TaCl$_{5}$ adsorption complex on clean Ir(111), adsorbed without dissociation, 0.98/nm² by r2SCAN+rVV10 → shortest interfacial Ta-Ir bond, adsorbate Ta to substrate Ir 2.51 Å, shortest interfacial Cl-Ir bond, adsorbate Cl to substrate Ir 2.41 Å, maximum change in Ta–Cl bond length upon adsorption 0.289 Å